DFT results

r2SCAN predicts that SnSc3O (201) [P4/mbm] has a surface energy σ of 1.11 J m-2.
r2SCAN gives CuLaGe2 (111) [Cmcm] a surface energy σ of 1.00 J m-2.
r2SCAN+rVV10 predicts that Cd2Hg2TeSe3 (100) [C2] has a surface energy σ of 0.37 J m-2.
r2SCAN+rVV10 predicts that WCaSrBaO6 (110) [Cm] has a surface energy σ of 1.34 J m-2.
r2SCAN gives Hf2Sc3N4 (001) [C2/m] a surface energy σ of 2.14 J m-2.
r2SCAN predicts that AlNiTm4 (331) [F-43m] (no spin) has a surface energy σ of 1.34 J m-2.
r2SCAN gives Mo2Ba3O7 (001) [I4/mmm] a surface energy σ of 0.47 J m-2.
r2SCAN gives cubic magnesium germanide (331) a surface energy σ of 0.83 J m-2.
r2SCAN gives the (100) surface of Nb3C [Pmmn] a surface energy σ of 2.48 J m-2.
r2SCAN+rVV10 predicts that the (301) surface of In4PbBi3 [I4/mcm] has a surface energy σ of 0.49 J m-2.
r2SCAN predicts that Sr3BO3P (10-12) [P63/mmc] has a surface energy σ of 0.88 J m-2.
r2SCAN+D4 predicts that ScGeTe4 (010) [Cmc21] has a surface energy σ of 0.16 J m-2.
r2SCAN gives InMg2CuS4 (110) [I-42m] a surface energy σ of 0.61 J m-2.
r2SCAN gives ZnCd2MgTe4 (001) [I-42m] a surface energy σ of 0.39 J m-2.
r2SCAN predicts that Sc7P3 (21-31) [P63mc] has a surface energy σ of 1.38 J m-2.
r2SCAN+rVV10 predicts that the (012) surface of Si2SeS [P21/m] has a surface energy σ of 0.50 J m-2.
r2SCAN predicts that Gd2AsO5 (100) [P-1] has a surface energy σ of 0.33 J m-2.
r2SCAN gives OsMg2Y3 (001) [P4/mmm] a surface energy σ of 0.76 J m-2.
r2SCAN+rVV10 gives the (310) surface of Cd3Se2S [Cmc21] a surface energy σ of 0.46 J m-2.
r2SCAN+rVV10 predicts that AlGaCu2S4 (100) [I-4] has a surface energy σ of 1.16 J m-2.
r2SCAN predicts that In5Lu3O12 (110) [Ia-3d] has a surface energy σ of 1.46 J m-2.
r2SCAN gives the (100) surface of Ti3TlC [Pm-3m] a surface energy σ of 1.87 J m-2.
r2SCAN predicts that the (101) surface of SrCu2Si2 [I4/mmm] has a surface energy σ of 1.14 J m-2.
r2SCAN predicts that Lu3LaS6 (20-1) [P21/m] has a surface energy σ of 0.72 J m-2.